Computed values

GaInAu2Se4 (space group I-4) was studied in r2SCAN+rVV10, where its energy of formation equals -0.34 eV/atom.
Within r2SCAN, Os4Y3Ge13 (space group Pm-3n) is found to have an energy of formation of -0.33 eV/atom.
Ca2CdSnCl8 (space group P2/m) was studied in r2SCAN+rVV10, where its energy of formation equals -2.03 eV/atom.
CdHgS2 (space group I-42d) was studied in r2SCAN+rVV10, where its energy of formation equals -0.49 eV/atom.
Within r2SCAN, Sn2PdCa (space group P21/m) is found to have an energy of formation of -0.65 eV/atom.
Ga4Pd7La3 (space group C2/m) was studied in r2SCAN, where its energy of formation equals -0.86 eV/atom.
Within r2SCAN+rVV10, NiPdSb6 (space group C2/m) is found to have an energy of formation of -0.18 eV/atom.
Within r2SCAN+rVV10, Bi2In (space group P21/m) is found to have an energy of formation of 0.03 eV/atom.
La4CAs (space group C2/c) was studied in r2SCAN, where its energy of formation equals -0.64 eV/atom.
Within r2SCAN+rVV10, GaHg3I (space group P1) is found to have an energy of formation of -0.08 eV/atom.
Within r2SCAN, ScZn2Ge2 (space group Cmcm) is found to have an energy of formation of -0.35 eV/atom.
SnTl2I4 (space group Cmmm) was studied in r2SCAN+rVV10, where its energy of formation equals -0.60 eV/atom.
Rb3MgI5 (space group I4/mcm) was studied in r2SCAN+rVV10, where its energy of formation equals -1.55 eV/atom.
Within r2SCAN+rVV10, IrNb2S6 (space group C2/m) is found to have an energy of formation of -0.94 eV/atom.
Zr4MgC3 (space group R-3m) was studied in r2SCAN, where its energy of formation equals -0.80 eV/atom.
AlAu4Mn (space group C2/m) was studied in r2SCAN, where its energy of formation equals -0.31 eV/atom.
Within r2SCAN, Al3GaIn4Ba2 (space group P-4m2) is found to have an energy of formation of -0.40 eV/atom.
Within r2SCAN, Ti12CoGa3 (space group Pmm2) is found to have an energy of formation of -0.24 eV/atom.
Na4Fe3AlO8 (space group P1) was studied in r2SCAN+U, where its energy of formation equals -2.06 eV/atom.
Zr3HfC2Se2 (space group P3m1) was studied in r2SCAN, where its energy of formation equals -1.37 eV/atom.
CeKP4O12 (space group P21/c) was studied in r2SCAN+U, where its energy of formation equals -2.76 eV/atom.
Within r2SCAN, Ru5WZr2B2 (space group P4/mbm) is found to have an energy of formation of -0.62 eV/atom.
Within r2SCAN+rVV10, PdPrI (space group P-3m1) is found to have an energy of formation of -1.17 eV/atom.
Within r2SCAN, CuPd2Mn (space group Fm-3m) is found to have an energy of formation of -0.35 eV/atom.